Calculated properties

Task: estimate the r2SCAN meta-GGA result for CsIr3Te8 [#12].
Answer: ΔHf -0.4 eV atom⁻¹

Q: What does r2SCAN meta-GGA give for LiBe2BS4 [#82]?
A: The ΔHf is -1.0 eV atom⁻¹.

Task: estimate the r2SCAN meta-GGA result for Fe5Co4Al [#38].
Answer: ΔHf -0.2 eV atom⁻¹

Task: estimate the r2SCAN+U result for SrCrO2 [P4/mmm].
Answer: ΔHf -2.5 eV atom⁻¹

Task: estimate the r2SCAN meta-GGA result for PmPd2In [Fm-3m].
Answer: ΔHf -0.8 eV atom⁻¹

Q: What does r2SCAN meta-GGA give for ordered Hf0.25Zr0.75O2 [#121]?
A: The ΔHf is -3.7 eV atom⁻¹.

Q: What does r2SCAN+rVV10 give for InSn3As [#31]?
A: The ΔHf is -0.1 eV atom⁻¹.

Task: estimate the r2SCAN meta-GGA result for KZr5N6 [#166].
Answer: ΔHf -1.7 eV atom⁻¹

Q: What does HSE06 hybrid DFT give for Na2Li4Lu4O9 [#12]?
A: The ΔHf is -2.7 eV atom⁻¹.

Q: What does r2SCAN+rVV10 give for ZnSiSe3 [Cm]?
A: The ΔHf is -0.6 eV atom⁻¹.

Q: What does r2SCAN meta-GGA give for Sc2SbTe [#194]?
A: The ΔHf is -1.3 eV atom⁻¹.

Task: estimate the rev-vdW-DF2 result for Sn3TaSe2 [#194].
Answer: ΔHf -0.4 eV atom⁻¹

Task: estimate the r2SCAN+U+rVV10 result for K3W2Cl9 [#176].
Answer: ΔHf -1.6 eV atom⁻¹
As measured, it has a formation enthalpy of -2355 kJ/mol (298 K, combustion and solution calorimetry).

Q: What does r2SCAN meta-GGA give for MgAlTi6N8 [Fm-3m]?
A: The ΔHf is -1.8 eV atom⁻¹.

Q: What does DFT (PBEsol) give for SrY5P2S4 [P-3m1]?
A: The ΔHf is -2.0 eV atom⁻¹.

Q: What does r2SCAN+rVV10 give for AlSbSe3 [#36]?
A: The ΔHf is -0.6 eV atom⁻¹.

Task: estimate the r2SCAN meta-GGA result for RbIrNbO6 [#3].
Answer: ΔHf -1.8 eV atom⁻¹

Task: estimate the r2SCAN+rVV10 result for ScAlBr6 [#5].
Answer: ΔHf -1.6 eV atom⁻¹

Q: What does r2SCAN meta-GGA give for HfW2N4 [#60]?
A: The ΔHf is -1.1 eV atom⁻¹.

Q: What does r2SCAN+rVV10 give for Sc2Hg2O [#227]?
A: The ΔHf is -1.5 eV atom⁻¹.

Q: What does r2SCAN meta-GGA give for Sc2BiS [R-3m]?
A: The ΔHf is -1.4 eV atom⁻¹.

Task: estimate the DFT (PBEsol) result for ScNi2Cu2Zn [#65].
Answer: ΔHf -0.3 eV atom⁻¹

Task: estimate the r2SCAN+rVV10 result for MgGe2B12 [#12].
Answer: ΔHf -0.1 eV atom⁻¹

Q: What does r2SCAN meta-GGA give for Zr3O4 [#119]?
A: The ΔHf is -3.0 eV atom⁻¹.

Q: What does r2SCAN meta-GGA give for CaBiTiNbO6 [R3]?
A: The ΔHf is -2.6 eV atom⁻¹.

Q: What does r2SCAN meta-GGA give for PoO3 [#167]?
A: The ΔHf is -0.5 eV atom⁻¹.

Task: estimate the r2SCAN meta-GGA result for Sc2B2Se [#187].
Answer: ΔHf -1.1 eV atom⁻¹

Q: What does HSE06 hybrid DFT give for WRuGe [#216]?
A: The ΔHf is -0.1 eV atom⁻¹.

Task: estimate the r2SCAN meta-GGA result for Mn2Co [#139].
Answer: ΔHf -0.2 eV atom⁻¹

Q: What does r2SCAN+rVV10 give for Tl2GeS4 [#2]?
A: The ΔHf is -0.4 eV atom⁻¹.

Q: What does r2SCAN+U give for Cu2MgO4 [#88]?
A: The ΔHf is -1.3 eV atom⁻¹.

Q: What does DFT (PBEsol) give for Sc7MoN8 [#123]?
A: The ΔHf is -1.9 eV atom⁻¹.